At the r2SCAN+rVV10 level, a surface C atom (bonded to 3 H, and to C of the adsorbate; 0.1 Å below the adsorbate-free surface's top heavy atom) beside reacted MeCHO (turned into C3H7O (with CH3 from the slab, on Si)) on (101) surface of α-cristobalite SiO₂ bearing 2.4 trimethylsiloxy and 2.4 OH groups per square nanometer (adsorbed at an areal density of 0.61/nm²) (remark: one of several forms of this termination; other products may be lower) shows a C–H bond length of 1.09 Å and a C–C bond distance to the adsorbed species of 1.51 Å.